Simulation summary

Crystal  Space group  Theory  c-axis hole effective mass [m_0]  Hole effective mass along a [m_0]  mh* along b [m_0]
FePd3O6  Cmmm  r²SCAN+U  1.4  4.2  6.0
CaTe2O5  Pbcn  DFT (r2SCAN)  0.47  2.3  3.0